DFT (LDA) predicts that AlZn2Li2Sb (R3m) (+2% uniaxial deformation along [0001]) has a volume per atom of 18 Å³ per atom.

DFT-PBEsol predicts that Bi3As5 (R3m) (at 1 GPa) has a relative volume variation of -1.960 %.

PET-OMat-S (machine-learned potential) predicts that V4CuCaO12 (P-1) (+1.5% (001) biaxial strain) has an E_strain of 1.387 meV per atom and an average in-plane stress (σ_xx + σ_yy)/2 (tensile > 0) of 1.005 GPa.

PET-OMAD-S+D3(BJ) (machine-learned potential) predicts that GaSc5YN7 (Cm) has a bulk modulus K of 197 GPa.

DFT-PBE gives NbZrC (P3m1) a volume per atom of 15 Å³ per atom.

DFT-PBE gives TiHf6C7 (R-3m) a formation energy per atom of -1.0 eV atom⁻¹.

HSEsol gives ordered Hg0.5Cd0.5Se (P3m1) a computed E_g (direct) of 0.493 eV.

DFT-PBE predicts that SbNbO4 (Pnna) has a theoretical density of 5.400 g/cc, a mean NN distance of 1.948 Å, a unit-cell edge length a of 5.668 Å, a cell length b of 11.97 Å, a unit-cell parameter c of 5.050 Å and a mean bond length between the Sb site and its 4 nearest neighbours of 2.146 Å. Measurements on SbNbO4 (stibiocolumbite, Pna21) find a density of 5.68 g/cm³ (calculated from unit cell, X-ray).

rigid-ion Morse (force field) gives Ti3SrBa2O9 (Cmm2) (-2.4% (010) biaxial strain) (remark: doubtful) an E_strain of 16.57 meV per atom and an average in-plane stress (σ_xx + σ_yy)/2 (tensile > 0) of -9.121 GPa.

DFT-PBEsol gives AlTi3Co4 (Im-3m) a theoretical density of 6.814 g/cc, a mean NN distance of 2.524 Å, a unit-cell edge length a of 5.829 Å and a mean bond length between the Co site and its 8 nearest neighbours of 2.524 Å.

DFT-PBE predicts that PbGeC2 (P-4m2) (-2% uniaxial deformation along [110]) has a volume per atom of 15 Å³ per atom.

SCAN gives a sheet of CaAl2S4 a conduction band minimum below the vacuum level of 3.3 eV.

DFT-PBEsol gives Pt2Ir2GeSi3 (Pm) (+3% uniaxial deformation along [100]) a volume per atom of 15 Å³ per atom.

EAM (force field) gives 2H-Ag a lowest ω_opt(Γ) (< 0 if imaginary) of 64.07 cm^-1.

DFT-PBE gives Al2Ir (P4/mmm) (+3% (001) biaxial strain) a computed VBM–CBM gap of 0.0 eV.

rSCAN predicts that ordered InP0.25As0.75 (Cm) (remark: doubtful: the gap is so narrow that the bands may be inverted) has an orientationally averaged effective hole mass (harmonic average) of 0.054 m0.

PET-OMat-S (machine-learned potential) predicts that hcp Zn (remark: without LO-TO splitting) has a top zone-centre optical mode of 169 cm^-1. Experiment gives it a highest zone-centre phonon of 4.57 THz (hcp, 80 K, Γ3+ mode).

DFT-PBE gives In3Te2S (P-3m1) a volume per atom of 28 Å³ per atom.

LAK gives WVO5 (Amm2) a magnetization M of 0.1 Bohr magnetons per atom.

PET-OMat-S (machine-learned potential) gives ZnCdGe (P-6m2) (at 8 GPa) a volume per atom of 18 Å³ per atom.

DFT-PBE predicts that AlGa2P2N (P3m1) (remark: doubtful) has a Hill shear modulus of 46.03 GPa, a Hill Young's modulus E_H of 119.0 GPa, an elastic constant C11 of 150.8 GPa, an elastic constant C12 of 78.17 GPa, an elastic constant C13 of 46.77 GPa and an elastic constant C33 of 217.3 GPa.

SevenNet-l3i5 (machine-learned potential) predicts that ordered Sn0.125Ge0.875 (Pmm2) has a volume per atom of 25 Å³ per atom.

PET-OMat-S (machine-learned potential) predicts that ordered Ta0.5Nb0.5N (P3m1) (remark: without LO-TO splitting) has a top zone-centre optical mode of 664 cm^-1.

HSE06@PBE gives CaAl2HfO6 (Imm2) (at 6 GPa) a computed VBM–CBM gap of 6.1 eV.

DFT-PBEsol predicts that L12 NiFe3 has a formation energy per atom of 0.1 eV atom⁻¹.

DFT-PBE gives GaAlYLaO6 (R3) an electron band mass of 0.57 m0.

HSE06@PBE gives CdGeI4 (Pm) (-1.5% uniaxial strain along [010]) a computed VBM–CBM gap of 2.4 eV.

DFT-PBE predicts that Ba3FeSb3 (Cmce) has a unit-cell edge length a of 21.00 Å, a cell length b of 7.215 Å and a unit-cell parameter c of 14.14 Å.

DFT-PBEsol predicts that 9R Li (R-3m) has a N(E) within ~0.4 eV of E_F of 0.473 states/eV per atom and an energy relative to fcc of 4.65 meV per atom.

MS2 predicts that Al2CuNi (P4/mmm) (+1.5% (001) biaxial strain) has a computed VBM–CBM gap of 0.0 eV.

AM05 gives AgTi2 (I4/mmm) (with the lattice vectors of Zr2Ag) (remark: doubtful) a N(E) within ~0.2 eV of E_F of 0.660 states/eV per atom.

MACE-MPA-0 (machine-learned potential) gives Co2CdMgO4 (Pm) a Hill shear modulus of 33.99 GPa, a Hill Young's modulus E_H of 92.94 GPa, a VRH Poisson's ratio of 0.367, a longitudinal acoustic velocity (polycrystalline average) of 5.706 km/s, a transverse wave speed c_T in a polycrystalline solid of 2.615 km/s and a θ_D from elastic constants of 370.3 K.